Crystal  Case  Functional  Remark  C_Q(¹⁷O) [MHz]
amorphous InGaZnO₄ (a-InGaZnO₄)  O atom (bonded to 2 In and 1 Ga; 3.11 Å from the defect) at an O vacancy (charge +2; the missing O was bonded to 1 In, 2 Ga and 1 Zn; nearest metals Ga at 2.2 Å, Ga at 2.2 Å, In at 2.3 Å, Zn at 2.7 Å and In at 3.3 Å)  HSE06 on r²SCAN geometries  such values missed their lab check; a learned potential made the glass  6.10